{"formula": "A15 Mo3Pt", "case": "substitutional lithium on the molybdenum site (Li_{Mo}), on 1 of 24 sublattice sites", "xc": "PBEsol", "density of states N(E) averaged over approximately EF ± 0.4 eV [states/eV per atom]": 0.970}
{"formula": "Ta4FePt", "sg": "P4/mcc, no. 124", "case": "neutral missing iron atom (v_{Fe}), supercell size: 24 atoms", "xc": "rev-vdW-DF2", "density of states N(E) averaged over approximately EF ± 0.4 eV [states/eV per atom]": 0.990}
{"formula": "MnFe5Co6", "sg": "Immm", "xc": "PBEsol", "density of states N(E) averaged over approximately EF ± 0.4 eV [states/eV per atom]": 0.738, "spin polarization near EF [%]": -46.20, "maximum local spin moment [Bohr magnetons]": 2.996}
{"formula": "CoNi2Sn4", "sg": "R-3m, no. 166", "case": "substitutional iron on the nickel site (Fe_{Ni}), on 1 of 8 sublattice sites", "xc": "PBEsol", "density of states N(E) averaged over approximately EF ± 0.4 eV [states/eV per atom]": 0.605, "spin polarization near EF [%]": -4.74, "maximum local spin moment [Bohr magnetons]": 1.610}
{"formula": "Sr2Pt3AgGe4", "sg": "C222, no. 21", "xc": "r2SCAN+SOC", "density of states N(E) averaged over approximately EF ± 0.4 eV [states/eV per atom]": 0.424}
{"formula": "Mn3GeC", "sg": "R-3m, no. 166", "xc": "N12", "density of states N(E) averaged over approximately EF ± 0.4 eV [states/eV per atom]": 1.288, "spin polarization near EF [%]": -17.58, "maximum local spin moment [Bohr magnetons]": 2.694}
{"formula": "Hf7ZrN8", "sg": "P-1, no. 2", "case": "neutral missing hafnium atom (v_{Hf}) (site 4 of 4), supercell size: 32 atoms", "xc": "LDA (VWN)", "density of states N(E) averaged over approximately EF ± 0.4 eV [states/eV per atom]": 0.254}
{"formula": "Zr4RhGe", "sg": "I422, no. 97", "xc": "BEEF-vdW", "density of states N(E) averaged over approximately EF ± 0.4 eV [states/eV per atom]": 1.015}
{"formula": "W2RuAl5", "sg": "P4/mmm, no. 123", "xc": "PBEsol", "density of states N(E) averaged over approximately EF ± 0.4 eV [states/eV per atom]": 0.588}
{"formula": "Hf4ZrN4", "sg": "I4/m, no. 87", "case": "substitutional sodium on the hafnium site (Na_{Hf}), on 1 of 16 sublattice sites", "xc": "r2SCAN", "density of states N(E) averaged over approximately EF ± 0.4 eV [states/eV per atom]": 0.347}
{"formula": "Ti2SbS", "sg": "R3m", "xc": "r2SCAN", "density of states N(E) averaged over approximately EF ± 0.4 eV [states/eV per atom]": 0.677}
{"formula": "inverse perovskite Yb3PbO", "case": "substitutional scandium on the ytterbium site (Sc_{Yb}), 4.17% Sc-doped", "xc": "revTPSS", "remark": "doubtful", "density of states N(E) averaged over approximately EF ± 0.4 eV [states/eV per atom]": 0.131}